Simulation summary

When the (001) surface of Li4RhH4 [I4/m] (6.1 Å film) is calculated with PBEsol, the γ_surf is 0.7 J m⁻². When C_N (site 2 of 6) in ordered Hf0.5Zr0.5N [Pm, monoclinic] (x_C = 16.7%) is calculated with PBE, the near-Fermi-level density of states (DOS, window half-width ≈ 0.4 eV) is 0.288 states/eV per atom. When Se_Ga^× in a sheet of gallium monoselenide (supercell of 36 atoms) is calculated with PBEsol, the thickness d from the bottommost to the topmost atom is 4.922 Å, the average outward displacement of the defect's nearest neighbors is 0.209 Å and the maximum host-atom displacement is 0.244 Å. When a (001) film of NiFe (thickness ≈ 9 Å, indexed as {10-10} in the underlying hexagonal cell, Cu substituted for the outermost Fe) is calculated with PBEsol, the near-Fermi-level density of states (DOS, window half-width ≈ 0.2 eV) is 0.886 states/eV per atom, the spin polarization near the Fermi level is -52.62 % and the largest single-site spin moment (m_max) is 2.517 Bohr magnetons. We ran PBE on ordered Cs0.25K0.75 [P4/mmm, tetragonal] and found that its average volume per atom is 84 Å³/atom. We ran r²SCAN+rVV10 on a sheet of graphite (carbon) [P63/mmc, hexagonal] (2-layer stack) and found that its energy of cleavage is 0.4 J m⁻². When Ge_i^× in trigermanium tetranitride [I-43d, cubic] (28-atom simulation cell, N-rich chemical potentials) is calculated with PBEsol, the defect formation energy is 7.6 eV. When Hg substituting for Ga in GaVC2 [P63mc] (25% Hg) is calculated with r²SCAN, the total spin magnetic moment of the cell is 0.919 Bohr magnetons and the largest single-site spin moment (m_max) is 0.343 Bohr magnetons.